Calculated properties

With DFT (PBEsol), we obtain for the (310) surface plane of A15 Mo$_{3}$Ir a work function of 4.51 eV.
Calculations on the (103) surface plane of Fe$_{2}$Co [I4/mmm] with DFT (r2SCAN) yield a work function of 4.91 eV.
Calculations on the (110) surface plane of LiLaMg$_{2}$ [Fm$\bar{3}$m] with DFT (r2SCAN) yield a work function of 2.91 eV.
Calculations on the (211) surface plane of C15 ErPt$_{2}$ with DFT (r2SCAN) yield a work function of 4.08 eV.
With DFT (r2SCAN), we obtain for the (110) surface plane of AgAlSi$_{2}$As$_{2}$P$_{2}$ [P$\bar{4}$] a work function of 5.23 eV.
Calculations on the (010) surface of CoGaAl [Pnma] (no spin) with DFT (r2SCAN) yield a work function of 4.73 eV.
With DFT (r2SCAN), we obtain for the (110) surface plane of TiPdPb [I$\bar{4}$c2] a work function of 4.08 eV.
With DFT (r2SCAN), we obtain for the (112) surface of ThSi2 [I41/amd] a work function of 3.82 eV.
Calculations on the (10$\bar{1}$) surface plane of Sc$_{4}$Zr$_{2}$SiS$_{5}$ [C2/m] with DFT (r2SCAN) yield a work function of 3.12 eV.
With DFT (r2SCAN), we obtain for the (011) surface plane of CuPS [Pnma] a work function of 5.29 eV.
Calculations on the (10-12) surface of TaC [P63/mmc] with DFT (r2SCAN) yield a work function of 4.68 eV. In the lab, TaC (Fm-3m) shows a work function of 3.7 eV (approximate, in vacuum).
Calculations on the (210) surface plane of D03 Ta$_{3}$W with DFT (r2SCAN) yield a work function of 4.11 eV.
Calculations on the (100) surface of ScHfPt6 [Fm-3m] with DFT (r2SCAN) yield a work function of 4.76 eV.
With DFT (PBEsol), we obtain for the (100) surface of ScNiC2 [Amm2] (no spin) a work function of 2.76 eV.
Calculations on the (001) surface of Lu2Hg9Ge4F24 [P-1] with r2SCAN+D4 yield a work function of 4.70 eV.
With DFT (PBEsol), we obtain for the (211) surface of CoNi3H8 [Pm-3m] (no spin) a work function of 5.09 eV.
Calculations on the (210) surface of RhPdBe2 [Fm-3m] with DFT (PBEsol) yield a work function of 4.63 eV.
With DFT (r2SCAN), we obtain for the (130) surface plane of Tm$_{3}$Mg$_{11}$ [Immm] a work function of 3.77 eV.
With DFT (r2SCAN), we obtain for the (11$\bar{2}$6) surface plane of Ti$_{3}$ON [R$\bar{3}$] a work function of 3.17 eV.
With r2SCAN+rVV10, we obtain for the (001) surface plane of HgZn$_{2}$ [Cmcm] a work function of 4.17 eV.
Calculations on the (130) surface plane of TiRu$_{2}$O$_{6}$ [P2$_{1}$2$_{1}$2] with DFT (r2SCAN) yield a work function of 5.72 eV.
Calculations on the (021) surface plane of Sc$_{2}$WB$_{6}$ [Pbam] with DFT (r2SCAN) yield a work function of 3.87 eV.
With DFT (r2SCAN), we obtain for the (101) surface plane of LaOs$_{2}$B$_{2}$ [Fddd] a work function of 3.76 eV.
With r2SCAN+rVV10, we obtain for the (30$\bar{2}$) surface plane of Sr$_{3}$Ge$_{2}$N$_{2}$ [P2$_{1}$/m] a work function of 2.98 eV.
Calculations on the (10$\bar{1}$2) surface plane of Ge$_{2}$Te$_{3}$ [P$\bar{3}$1m] with DFT (r2SCAN) yield a work function of 4.83 eV.
Calculations on the (10-10) surface of Hf2AlN MAX phase [P63/mmc] with DFT (r2SCAN) yield a work function of 3.75 eV.
Calculations on the (121) surface of PtCu4 [I4/m] with DFT (r2SCAN) yield a work function of 4.98 eV.
With DFT (r2SCAN), we obtain for the (11-22) surface of Sc2MoTc3 [P63/mmc] a work function of 3.80 eV.
With DFT (r2SCAN), we obtain for the (111) surface plane of LaMnB$_{4}$ [Cmmm] a work function of 3.29 eV.
With DFT (r2SCAN), we obtain for the (001) surface plane of YWC$_{2}$ [Pnma] a work function of 4.40 eV.
With DFT (r2SCAN), we obtain for the (100) surface plane of HfZrAl$_{5}$Si [Pmma] a work function of 4.08 eV.
With DFT (r2SCAN), we obtain for the (10$\bar{1}$8) surface plane of Sc$_{7}$B$_{8}$O$_{3}$ [P$\bar{3}$m1] a work function of 2.98 eV.